Simulation summary

Crystal, Case, Theory, C_Q(⁶⁹Ga) [MHz], Spin density integrated over the atom's Voronoi cell [electrons]
GaN, "N(i)–Al(Ga) complex, charge +2, spin 1/2, about C1 symmetry, nucleus: Ga with 4 N at 1.92 to 1.97 Å, 5.36 Å from the atom with the most spin", r2SCAN on HSE06 geometries, -9.29, 0.002